DFT results

crystal, symmetry, system, method, remark, net moment [μB/atom], experiment
hexagonal VCuO2, P63/mmc, lattice parameters set to ScCuO2 values, TM, -, 0.50, -
tetragonal Mn5In2Al, I4/mmm, -, vdW-DF-cx, -, 1.22, -
cubic VCd3, Pm-3m, -, GGA-PBEsol, "not the ground state; doubtful: the cells may be in different spin or electronic states, so their differences needn't come from the stated change", 0.46, -
VMn2Si, P4/mmm, "+3% biaxial strain in the (001) plane, other dimensions held", r2SCAN meta-GGA, doubtful, 0.88, -
tetragonal Ca2Ti2As2OCl2, I4/mmm, "(001) biaxial strain, ε = +1.5%", MS-B86bl, -, 0.17, -
rhombohedral TaMoCo3Cu, R3m, -, DFT-LDA, -, 0.00, -
trigonal Ce2AgAuGe2, P3m1, -, GGA-PBEsol, -, 0.33, -
Hg4MnSe4Te, I-4, -, HSE06 hybrid DFT, -, 0.50, -
rhombohedral Mg2Sc3MnS8, R-3m, pressurized to 1 GPa, rMS-RPBEl, -, 0.29, -
beta-Co, -, under uniaxial strain of -3% in the [001] direction, r2SCAN meta-GGA, -, 1.86, "unstrained Co (fcc, Fm-3m): saturation moment per atom 1.7 μB (approximate value)"
tetragonal Pt5Ni4Cu, P4/mmm, -, r2SCAN+rVV10, -, 0.53, -
BaFe2SnO6, P4/mmm, -, GGA-PBEsol, -, 0.64, -
MgVF6, I4/mmm, -, GGA-PBEsol, -, 0.12, -
trigonal Ba3FeSb2O6, P-3m1, -, HSE03, -, 0.30, -
rhombohedral Ba2LaRuO6, R-3, under uniaxial strain of -1.6% in the [1-100] direction, vdW-DF2, -, 0.30, -
tetragonal TiMn2Fe5, I4/mmm, "(001) biaxial strain, ε = +3%", r2SCAN+rVV10, doubtful, 2.41, -